1. Mg3FeO4 in C2/m: HSE06, on the structure from r²SCAN+U electronic permittivity 3.37
2. alpha-gallium germanium telluride: r²SCAN electronic permittivity 10.28
3. monoclinic hafnium(IV) oxide in #14: PBE0 electronic permittivity 4.25, lowest optical vibration at Γ 112 cm⁻¹, highest vibration at Γ, with the longitudinal shift 810 cm⁻¹; vs experiment: HfO2 (phase not stated): electronic permittivity = 4 (from refractive index squared)
4. monoclinic Ca2YNbO6 in #14: r²SCANh electronic permittivity 4.07, lowest optical vibration at Γ 76 cm⁻¹, highest vibration at Γ, with the longitudinal shift 783 cm⁻¹
5. orthorhombic ordered Mg0.5Cd0.5Se in #33: HSEsol electronic permittivity 5.07, lowest optical vibration at Γ 41 cm⁻¹, highest vibration at Γ, with the longitudinal shift 319 cm⁻¹
6. LiGaSi2Se6 in Cc: HSEsol electronic permittivity 5.37, lowest optical vibration at Γ 41 cm⁻¹, highest vibration at Γ, with the longitudinal shift 504 cm⁻¹
7. cubic stannic sulfide in #227: r²SCAN electronic permittivity 6.45; vs experiment: SnS2 (P-3m1): electronic permittivity = 5.7 (along c, infrared reflectivity)
8. orthorhombic scandium tungstate in #60: r²SCANh electronic permittivity 2.89, lowest optical vibration at Γ 31 cm⁻¹, highest vibration at Γ, with the longitudinal shift 1049 cm⁻¹
9. ilmenite-type magnesium metagermanate: r²SCAN electronic permittivity 3.38, lowest optical vibration at Γ 204 cm⁻¹, highest vibration at Γ, with the longitudinal shift 758 cm⁻¹, lowest polar vibration 310 cm⁻¹, static birefringence 0
10. Ca3Si9B36C in R3m: r²SCAN electronic permittivity 8.78, lowest optical vibration at Γ 169 cm⁻¹, highest vibration at Γ, with the longitudinal shift 1060 cm⁻¹, mean frequency of the polar vibrations 226 cm⁻¹
11. monoclinic Sr3Ge2As4 in #14: r²SCAN electronic permittivity 9.73
12. tetragonal ordered Mg0.5Zn0.5S in #115: r²SCAN electronic permittivity 4.54
13. La3Ga5SnO14 in P3: r²SCAN electronic permittivity 3.80, lowest optical vibration at Γ 29 cm⁻¹, highest vibration at Γ, with the longitudinal shift 756 cm⁻¹, mean frequency of the polar vibrations 38 cm⁻¹
14. tetragonal CuZn2AlTe4 in #121: r²SCAN electronic permittivity 8.23, lowest optical vibration at Γ 60 cm⁻¹, highest vibration at Γ, with the longitudinal shift 316 cm⁻¹, mean frequency of the polar vibrations 184 cm⁻¹
15. MnGa4O8 in C2/m: HSE06, on the structure from r²SCAN electronic permittivity 4.17
16. trigonal Li3BiS3 in #162: r²SCAN electronic permittivity 6.24, lowest optical vibration at Γ 30 cm⁻¹, highest vibration at Γ, with the longitudinal shift 421 cm⁻¹, mean frequency of the polar vibrations 103 cm⁻¹
17. tetragonal CuInGeS4 in #82: r²SCAN electronic permittivity 6.73
18. monoclinic NaNbO(P2O7) in #14: r²SCAN electronic permittivity 2.69, lowest optical vibration at Γ 54 cm⁻¹, highest vibration at Γ, with the longitudinal shift 1314 cm⁻¹
19. calcium metaborate-I: r²SCAN0 electronic permittivity 2.58, lowest optical vibration at Γ 77 cm⁻¹, highest vibration at Γ, with the longitudinal shift 1654 cm⁻¹
20. Sr2GeO4 in I4/mmm: HSE electronic permittivity 3.59, lowest optical vibration at Γ 128 cm⁻¹, highest vibration at Γ, with the longitudinal shift 689 cm⁻¹
21. alpha-AgGaO2 in R-3m: r²SCANh electronic permittivity 5.19, lowest optical vibration at Γ 80 cm⁻¹, highest vibration at Γ, with the longitudinal shift 704 cm⁻¹
22. cubic double perovskite PMW: r²SCAN electronic permittivity 5.94, lowest optical vibration at Γ -126 cm⁻¹, highest vibration at Γ, with the longitudinal shift 849 cm⁻¹
23. MgZn3Te4 in I-42m: r²SCANh electronic permittivity 6.64, lowest optical vibration at Γ 58 cm⁻¹, highest vibration at Γ, with the longitudinal shift 275 cm⁻¹
24. SrErAl3SiO3N4 in P63mc: r²SCANh electronic permittivity 3.88, lowest optical vibration at Γ -112 cm⁻¹, highest vibration at Γ, with the longitudinal shift 973 cm⁻¹
25. monoclinic Ti2Si2O7 in #12: HSE electronic permittivity 3.40, lowest optical vibration at Γ 152 cm⁻¹, highest vibration at Γ, with the longitudinal shift 1251 cm⁻¹
26. cubic magnesium orthogermanate in #227: r²SCAN0 electronic permittivity 2.97, lowest optical vibration at Γ 219 cm⁻¹, highest vibration at Γ, with the longitudinal shift 844 cm⁻¹
27. monoclinic Mg2CdTe3 in #9: HSEsol electronic permittivity 5.60, lowest optical vibration at Γ 34 cm⁻¹, highest vibration at Γ, with the longitudinal shift 282 cm⁻¹
28. triclinic SrLa2Mg3Sb2O12 in #1: r²SCANh electronic permittivity 3.69, lowest optical vibration at Γ 77 cm⁻¹, highest vibration at Γ, with the longitudinal shift 767 cm⁻¹
29. thortveitite (scandium pyrosilicate): PBE0 electronic permittivity 3.14, lowest optical vibration at Γ 144 cm⁻¹, highest vibration at Γ, with the longitudinal shift 1233 cm⁻¹
30. rhombohedral BaPb(BO3)2 in #148: r²SCANh electronic permittivity 3.33, lowest optical vibration at Γ 81 cm⁻¹, highest vibration at Γ, with the longitudinal shift 1371 cm⁻¹
31. monoclinic Gd2ZrO5 in #15: HSE06, on the structure from r²SCAN electronic permittivity 4.07
32. CuCr2O4 in I41/amd: HSE06, on the structure from r²SCAN+U electronic permittivity 5.36